{"formula": "CoTeI", "sg": "C2/m, no. 12", "case": "free-standing 2D crystal, 2L", "xc": "HSEsol", "calculated lowest direct band-gap energy E_dir [eV]": 1.510}